Calculated properties

Formula	Space group	System	Method	Remark	Result
hexagonal In2(HPO3)3	P6_3/m, #176	temp. 300 K	r²SCAN	-	median speed (heat carriers along the best direction) 2.1 km/s; median lifetime (heat carriers along the best direction) 12 ps
rhombohedral PtB (platinum boride)	R-3m, #166	-	r²SCAN	-	lowest plasmon 22.10 eV; width of hyperbolic range 0.00 eV
monoclinic intermetallic Y2Ir2Al	C2/c, #15	193Ir Mössbauer spectrum	r²SCAN	-	quadrupole splitting (Ir) -6.12 mm/s; field gradient Vzz (Ir) -36.6 ×10²¹ V/m²; field gradient's asymmetry (Ir) 0.73
a-Zr-Cu (27 at.% Cu, balance Zr)	-	-	r²SCAN	a learned potential made the glass	Young's modulus 55.057 GPa
SrCa2(PO4)2	R-3m	electrons	HSE06+SOC	-	Seebeck coefficient at 600 K (doping 1e+18 per cm³) -699 μV/K; Seebeck coefficient at 600 K (doping 1e+19 per cm³) -501 μV/K; Seebeck coefficient at 600 K (doping 1e+20 per cm³) -304 μV/K; Seebeck coefficient at 600 K (doping 1e+21 per cm³) -120 μV/K
tetragonal K4OsO4 (potassium osmium oxide)	I4/m, #87	-	r²SCAN	-	quadrupole coupling size (Os) 637 MHz; highest NQR line (Os) 318 MHz
trigonal BaRuSbO6	P312, #149	-	r²SCAN	-	rms displacement along one axis at 0 K (Ba) 0.039 Å; rms displacement along one axis at 0 K (Ru) 0.032 Å; rms displacement along one axis at 0 K (Sb) 0.032 Å; rms displacement along one axis at 0 K (O) 0.057 Å
alpha-Ce(SO4)2·4H2O	-	-	r2SCAN+SOC	The undoped crystal's own electrons and holes change the coefficient by 10 μV/K or more up to 10¹⁸ per cm³ at 900 K, and the second set's often at heavier doping and lower temperature too. Those values hang on the gap, and on giving electrons and holes the same relaxation time. r2SCAN usually makes a gap too narrow. HSE06 gives these bands a gap of 2.56 eV; The holes are so heavy that they may hop rather than move in bands, which the calculation assumes	undoped conductivity over relaxation time (a, 600 K) 2.4e-05 ×10¹⁸ per Ω m s; undoped conductivity over relaxation time (b, 600 K) 1.5e-05 ×10¹⁸ per Ω m s; undoped conductivity over relaxation time (b, 900 K) 0.0012 ×10¹⁸ per Ω m s
monoclinic intermetallic Zr2Mn3Al	C2/m, #12	-	r²SCAN	-	elastic constant (C44) 77.7 GPa; elastic constant (C55) 71.8 GPa; elastic constant (C66) 74.0 GPa; elastic constant (C15) -1.5 GPa; elastic constant (C25) 5.8 GPa; elastic constant (C35) -7.9 GPa
monoclinic CaMnF6 (calcium manganese fluoride)	C2/m, #12	-	r2SCAN+SOC	-	orbital moments (spins along [1 0.19 0.75], Mn) -0.017 μB; orbital moments (spins along [0.16 −0.60 1], Mn) -0.017 μB
orthorhombic Sc3SiN	Cmcm, #63	-	r²SCAN	-	net moment 0.0 μB/atom
tetragonal Sr2CaPN	P4/mmm, #123	holes	HSE06+SOC	-	highest power factor over relaxation time (300 K) 5.4 ×10¹⁰ W/(m K² s); highest power factor over relaxation time (600 K) 18 ×10¹⁰ W/(m K² s); highest power factor over relaxation time (900 K) 35 ×10¹⁰ W/(m K² s)
monoclinic Pd2AuF8 (palladium gold fluoride)	C2/m, #12	197Au Mössbauer spectrum	r²SCAN	-	quadrupole splitting (Au) -2.59 mm/s; field gradient Vzz (Au) -24.4 ×10²¹ V/m²; field gradient's asymmetry (Au) 0.04
Sr2CoRhIn4	Amm2	-	r2SCAN+SOC	-	magnetic anisotropy constant 0.064 MJ/m³; magnetic anisotropy energy 0.078 meV per magnetic atom
RbFeRu2O8	C2/m	-	r2SCAN+SOC	-	orbital moments (spins along [1 0 −0.61], Fe) 0.041 μB; orbital moments (spins along [1 0 −0.61], Ru) -0.046 μB
Ca2Ni3IrSb4	P-4m2	193Ir Mössbauer spectrum	r²SCAN	-	quadrupole splitting (Ir) -1.24 mm/s; field gradient Vzz (Ir) -8.03 ×10²¹ V/m²; field gradient's asymmetry (Ir) 0.00
MnSi/Si(111), with Mo segregation	-	-	r²SCAN	-	interface energy 0.96 J/m²
rhombohedral Mg2GeBi	R3m, #160	-	r2SCAN+rVV10	-	daylight through a 10 nm film 35 %
orthorhombic intermetallic ZrTi5Rh6	Cmmm, #65	-	r2SCAN+SOC	-	magnetic anisotropy constant 0.0014 MJ/m³; magnetic anisotropy energy 0.0008 meV per magnetic atom
tetragonal intermetallic WCo3	I4/mmm, #139	-	r2SCAN+SOC	-	orbital moments (spins along c, W) 0.041 μB; orbital moments (spins along a, W) 0.015 μB
tetragonal Ti3Mn5B2 (titanium manganese boride)	P4/mbm, #127	-	r2SCAN+SOC	-	magnetic anisotropy constant -0.040 MJ/m³; magnetic anisotropy energy -0.0060 meV per magnetic atom
Mn(BF4)F	C2/c	-	r2SCAN+SOC	-	magnetic anisotropy constant 0.0014 MJ/m³; magnetic anisotropy energy 0.0008 meV per magnetic atom
monoclinic NaReBr6 (sodium rhenium bromide)	C2/m, #12	-	r²SCAN	-	spin wave stiffness 414 meV Å²; exchange stiffness 1.4 pJ/m
tetragonal Cs2YbCl4 (cesium ytterbium chloride)	I4/mmm, #139	-	GW (G0W0@r2SCAN)	-	calculated least direct gap 2.81 eV; calculated band gap with spin-orbit coupling 2.29 eV; calculated least direct gap with spin-orbit coupling 2.29 eV